First-principles data

ordered BeSe₀.₇₅S₀.₂₅ (I4mm) / DFT-LDA (remark: doubtful: it includes the strain energy of another functional's geometry) / BeSe–BeS mixing energy (P4/nmm endmembers as reference) 2.717 meV/atom
ordered BeSe₀.₂₅S₀.₇₅ (I4mm) / r2SCAN meta-GGA (remark: doubtful: it includes the strain energy of another functional's geometry) / BeSe–BeS mixing energy (P4/nmm endmembers as reference) 2.711 meV/atom